Simulation summary

The reaction O-H* + [Cu(iPr-amd)]2 → O-Cu2(iPr-amd)* + HiPr-amd (first ligand exchange; iPr-amd = N,N'-diisopropylacetamidinato) on (101)-oriented alpha-cristobalite SiO2 with a silanol number of 4.9 OH/nm2 (all single silanols) (1.63 nm² cell) was studied in HSE06-D3(BJ)//r2SCAN+rVV10, where its calculated gap between the highest occupied and lowest unoccupied levels of the unreacted thin slab (surface states included) equals 7.75 eV, its E_HOMO (slab, vs. vacuum, before reaction) equals -9.20 eV, its vacuum-aligned lowest empty level of the slab before the surface reaction equals -1.45 eV, its calculated thin-slab band gap including surface states at the transition state equals 3.70 eV, its calculated E_LUMO − E_HOMO of the thin slab after the step (surface states counted, any volatile product removed) equals 4.44 eV and its E_HOMO (slab, vs. vacuum, after reaction, any gas product removed) equals -5.19 eV.

Within r2SCAN+rVV10, the etch step (*Ge)2(*GeF)GeF + H(g) → (*Ge)2GeHF + *GeF• (H• breaking the Ge-Ge dimer bond) on Ge(100)-(2×1), with one F on each dimer atom (1.28 nm² cell) (remark: its k-points omit Γ, so the gap may be too wide) is found to have a calculated gap between the highest occupied and lowest unoccupied levels of the thin slab before reaction, including surface states of 1.35 eV and a calculated post-reaction thin-slab bandgap (products adsorbed, surface states included) of 0.73 eV.